Calculated properties

KAg2PS4 [I-42m], at 6 GPa / DFT-LDA / orientationally averaged effective hole mass (harmonic average) 0.368 m_0
tetragonal BiOBr [P4/nmm], +0.75% uniaxial strain parallel to [100] / rev-vdW-DF2 (remark: doubtful) / orientationally averaged effective hole mass (harmonic average) 1.115 m_0
Ba3In2O6 [I4/mmm], -2.4% equibiaxial strain in (100), other strain components zero / DFT-LDA / orientationally averaged effective hole mass (harmonic average) 0.908 m_0
LiBeAs [P4/nmm], -1% uniaxial strain along [100] / DFT-LDA / orientationally averaged effective hole mass (harmonic average) 0.284 m_0 / energy relative to the unstrained structure 0.796 meV atom⁻¹ / uniaxial normal stress (compression negative) -1.677 GPa